According to r²SCAN, Y$_{2}$Cu$_{2}$Ga (010) (space group #15) (5.4 Å film) has a work function of 3.23 eV.
According to r²SCAN, the (101) surface of RuRh4Al5 (space group P4/mmm) (5.8 Å film) has a work function of 3.97 eV.
According to TM, a neutral Se-on-vanadium antisite in MoVSe$_{4}$ (space group #51) (24-atom cell, from the pure elements) (remark: doubtful: it includes the strain energy of another functional's geometry) has a formation enthalpy of 3.86 eV.
According to r2SCAN+rVV10, vanadium-site Al in HfV$_{2}$O$_{6}$ (space group #12) (1 in 6) has a total spin magnetic moment of the cell of 4 μ_B and a largest single-site spin moment (m$_{max}$) of 0.763 μ_B.
At the TASK level, a sheet of RhTeBr (space group #12) (3 layers) shows a valence band maximum below the vacuum level of 5.22 eV.
According to GGA-PBEsol, Cr2Cu2SbS6 (space group C2/m) has a theoretical VBM–CBM gap of 0.37 eV.
According to HISS, a (10-10) film of BaCa$_{3}$Pd (about 14 Å thick (on the ordered crystal's own axes)) has a theoretical VBM–CBM gap of 0.00 eV.
According to HSE, La$_{3}$Rh$_{4}$Ga$_{2}$ (010) (space group #12) (4.2 Å film) has a theoretical VBM–CBM gap of 0.00 eV.